[r2SCAN+U] magnesium nickel oxide (MgNi₂O₄) [Cmcm]: volume = 8.9 Å³ per atom
[r2SCAN+rVV10] silver gold bromide (AgAuBr₃) [P1̄]: volume = 27.2 Å³ per atom
[r2SCAN+rVV10] Sc₂Br₂Cl [C2/m]: volume = 26.5 Å³ per atom
[r²SCAN] Y₂RuRhGa intermetallic [Imm2]: volume = 19.9 Å³ per atom